Simulation summary

DFT (PBEsol) predicts that tetragonal CuRu₂Zn (P4mm) has a lowest optical phonon at the zone centre (negative if imaginary) of 132.1 cm⁻¹, a resistivity from phonons at 300 K (in the basal plane) of 7.478 μΩ cm, a resistivity from phonons at 300 K (along c) of 21.68 μΩ cm, an electron-phonon coupling constant λ of 0.211 and an electrons' mean free path at 300 K of 12.59 nm.

DFT (PBEsol) gives Ba2CuO3 (Immm) (-0.75% biaxial strain in the (001) plane) a lowest optical phonon at the zone centre (negative if imaginary) of 89.64 cm⁻¹.

r2SCAN meta-GGA gives monoclinic Gd₂O₇Si₂ (C2/m) (-0.75% biaxial strain in the (100) plane) a lowest optical phonon at the zone centre (negative if imaginary) of 73.87 cm⁻¹.

r2SCAN meta-GGA gives tetragonal P₃Y₂Zr (I4/mmm) a lowest optical phonon at the zone centre (negative if imaginary) of 106.4 cm⁻¹.

PET-MAD-S 1.6 (machine-learned potential) predicts that orthorhombic AlAs₃Ga₂InSb (Amm2) (+4.5% biaxial strain in the (001) plane, other dimensions held) has a lowest optical phonon at the zone centre (negative if imaginary) of 47.47 cm⁻¹.

r2SCAN meta-GGA gives BAl3P3Sb (Amm2) a lowest optical phonon at the zone centre (negative if imaginary) of 90.32 cm⁻¹.

MACE-MPA-0 (machine-learned potential) gives cubic AuCs₂F₆K (Fm-3m) (on the lattice of Cs2KCuF6) a lowest optical phonon at the zone centre (negative if imaginary) of -48.38 cm⁻¹.

r2SCAN meta-GGA predicts that monoclinic Co₂Ge₃Ni (C2/m) (remark: doubtful: it relaxed to a cell whose proportions differ from the given one's by over 8%) has a lowest optical phonon at the zone centre (negative if imaginary) of 77.20 cm⁻¹.

HSE06 hybrid DFT gives tetragonal Cd₂PbPtSr (I4mm) a lowest optical phonon at the zone centre (negative if imaginary) of 44.21 cm⁻¹.

rVV10 predicts that CClF3 (Cmc21) (at 4 GPa) has a lowest optical phonon at the zone centre (negative if imaginary) of 57.28 cm⁻¹.

HSE06+D3(BJ) predicts that TaMoS3Te (P3m1) has a lowest optical phonon at the zone centre (negative if imaginary) of 35.67 cm⁻¹.

HSE06 hybrid DFT predicts that tetragonal PSc₃Te₂ (I4/mmm) (on the lattice of In3PTe2) has a lowest optical phonon at the zone centre (negative if imaginary) of 48.24 cm⁻¹.

DFT (PBEsol) gives monoclinic C₄HfMoTi₂ (P2/m) a lowest optical phonon at the zone centre (negative if imaginary) of 153.9 cm⁻¹, an electron-phonon coupling constant λ of 0.734 and an electrons' mean free path at 300 K of 3.821 nm.

r2SCAN meta-GGA gives orthorhombic Cu₂GeMgS₂Te₂ (Fmm2) (on the lattice of Cu2CdGeS2Te2) a lowest optical phonon at the zone centre (negative if imaginary) of 58.97 cm⁻¹.

HSE12 gives cubic Cd₃MgO₄ (P-43m) (+1.5% uniaxial strain along [110], other dimensions held) a lowest optical phonon at the zone centre (negative if imaginary) of 89.92 cm⁻¹.

SevenNet-0 (machine-learned potential) predicts that Cr3Si-type Mo₃Si (on the lattice of Ti3Si) has a lowest optical phonon at the zone centre (negative if imaginary) of 126.6 cm⁻¹.

GFN1-xTB (tight binding) gives Ti2N (P-3m1) a lowest optical phonon at the zone centre (negative if imaginary) of 174.3 cm⁻¹.

rVV10 gives monoclinic AsS₂ (C2/m) (on the lattice of SbS2) a lowest optical phonon at the zone centre (negative if imaginary) of -135.4 cm⁻¹.

r2SCAN meta-GGA gives tetragonal Ag₂Ca₂F₂SeTe (P4mm) a lowest optical phonon at the zone centre (negative if imaginary) of 44.70 cm⁻¹, a mean electronic relative permittivity of 5.797 and a long-wavelength refractive index (mean over directions) of 2.408.

vdW-DF3-opt2 gives BSi2As (I-42d) (at 4.5 GPa) a lowest optical phonon at the zone centre (negative if imaginary) of 142.2 cm⁻¹.

rVV10 gives monoclinic S₅Se₃Sn₃V (Pm) a lowest optical phonon at the zone centre (negative if imaginary) of 33.42 cm⁻¹.

N12 predicts that tetragonal CuTa₂ (I4/mmm) (on the lattice of Ta2Pt) has a lowest optical phonon at the zone centre (negative if imaginary) of 95.17 cm⁻¹.

MACE-MPA-0 (machine-learned potential) gives Mn2CoSn (F-43m) (-1.2% uniaxial strain along [111]) a lowest optical phonon at the zone centre (negative if imaginary) of 150.7 cm⁻¹.

GFN1-xTB (tight binding) gives RuCu8 (I4/mmm) (at 12 GPa) a lowest optical phonon at the zone centre (negative if imaginary) of 114.6 cm⁻¹.

GFN1-xTB (tight binding) predicts that trigonal AsB₄N₂P (P3m1) (+0.75% shear strain between [11-20] and [0001]) has a lowest optical phonon at the zone centre (negative if imaginary) of 127.5 cm⁻¹.

PET-MAD-S 1.6+D3(BJ) (machine-learned potential) gives RbTaF6 (Fm-3m) a lowest optical phonon at the zone centre (negative if imaginary) of 49.89 cm⁻¹.

r2SCAN meta-GGA predicts that tetragonal AsCuGa₂S₂ (I-4m2) (-2% uniaxial strain along [100]) has a lowest optical phonon at the zone centre (negative if imaginary) of 72.89 cm⁻¹.

r2SCAN meta-GGA gives tetragonal CuGa₂LiSe₄ (I-42m) (-0.5% uniaxial strain along [100]) a lowest optical phonon at the zone centre (negative if imaginary) of 70.88 cm⁻¹.

DFT (PBEsol) gives orthorhombic CaO₆Sn₂Sr (Imm2) a lowest optical phonon at the zone centre (negative if imaginary) of -43.90 cm⁻¹, a mean electronic relative permittivity of 4.423 and a long-wavelength refractive index (mean over directions) of 2.103.

r2SCAN+rVV10 gives monoclinic H₂SSi (Cm) a lowest optical phonon at the zone centre (negative if imaginary) of -44.89 cm⁻¹.

PET-MAD-S 1.6 (machine-learned potential) gives BeCd2S2Se (Imm2) a lowest optical phonon at the zone centre (negative if imaginary) of 45.45 cm⁻¹.

MACE-MPA-0+D3(BJ) (machine-learned potential) predicts that tetragonal C₃Si₂Ti (I-4m2) has a lowest optical phonon at the zone centre (negative if imaginary) of 164.6 cm⁻¹.